Calculated properties

HfCuGe [Pnma], (101) surface
functional: DFT-r2SCAN
work function: 4.6 eV

Ta2Te(001) surface [P4/nmm, no. 129]
functional: rev-vdW-DF2
work function: 4.0 eV

Ti2Al(312) surface [I4/mcm, no. 140]
functional: DFT-r2SCAN
work function: 4.1 eV

Lu4AlN3 [P63/mmc], (10-12) surface
functional: DFT-r2SCAN
work function: 3.0 eV

Mg2IrCu3(20-25) surface [R-3m, no. 166]
functional: DFT-r2SCAN
work function: 3.9 eV

Sc3SbSe2(131) surface [C2/c, no. 15]
functional: DFT-r2SCAN
work function: 3.4 eV

Zr5Ge2Sb2(100) surface [Cmcm, no. 63]
functional: DFT-r2SCAN
work function: 4.3 eV

Y2Hf2N3(31-1) surface [C2/m, no. 12]
functional: DFT-r2SCAN
work function: 3.0 eV

LaAuSb2 [P4/nmm], (101) surface
functional: r²SCAN+rVV10
work function: 4.3 eV

C54 TiSi2 [Fddd], (111) surface
functional: DFT-PBEsol
work function: 4.5 eV
measured: TiSi2 (Fddd): work function = 4 eV

La4BiTe3 [I4/mmm], (100) surface
functional: r²SCAN+rVV10
work function: 2.9 eV

Sc2PdAl8(112) surface [P4/mmm, no. 123]
functional: DFT (LDA)
work function: 4.5 eV

Zr4GaC2 [Cmcm], (023) surface
functional: DFT-PBEsol
work function: 3.6 eV

Nb5GaSb2(001) surface [I4/mcm, no. 140]
functional: DFT-r2SCAN
work function: 3.8 eV

V2RuOs [Fm-3m], (110) surface
functional: DFT-r2SCAN
work function: 4.8 eV

pentaniobium trisilicide(111) surface [I4/mcm, no. 140]
functional: DFT-r2SCAN
work function: 4.2 eV

Lu2Au2Sn [P4/mbm], (201) surface
functional: DFT-r2SCAN
work function: 3.8 eV

Hf5Sn2(20-3) surface [C2/m, no. 12]
functional: DFT-r2SCAN
work function: 4.1 eV

Cu2IrO5(100) surface [C2/c, no. 15]
functional: DFT-r2SCAN
work function: 6.1 eV

HfTiRu2 [P4/mmm], (101) surface
functional: DFT-r2SCAN
work function: 3.9 eV

Pd7Se2 [P21/c], (012) surface
functional: r²SCAN+rVV10
work function: 5.0 eV

BaPt5Si2(103) surface [Immm, no. 71]
functional: DFT-r2SCAN
work function: 3.9 eV

skutterudite Sn3Ir2Te3(10-11) surface
functional: r²SCAN+rVV10
work function: 4.6 eV

Sc2Zr3N4(201) surface [C2/m, no. 12]
functional: DFT-r2SCAN
work function: 3.1 eV

Hf3ZrN2 [C2/m], (10-1) surface
functional: DFT-r2SCAN
work function: 3.9 eV

NiGeSb(010) surface [P2_1/c, no. 14], without spin polarization
functional: r²SCAN+rVV10
work function: 4.7 eV

ZrGaGe(021) surface [Cmcm, no. 63]
functional: DFT-r2SCAN
work function: 4.1 eV

MnFeB3(151) surface [Cmcm, no. 63]
functional: DFT-r2SCAN
work function: 4.6 eV

Ta4BTe8(100) surface [Pbam, no. 55]
functional: r²SCAN+rVV10
work function: 5.1 eV

Mg3Pt(10-10) surface [P6_3cm, no. 185]
functional: DFT-r2SCAN
work function: 3.9 eV

Mg4NiRh3(11-26) surface [R-3m, no. 166], without spin polarization
functional: DFT-r2SCAN
work function: 3.9 eV

Ba3LaIn4(104) surface [P4/mmm, no. 123]
functional: DFT-r2SCAN
work function: 2.9 eV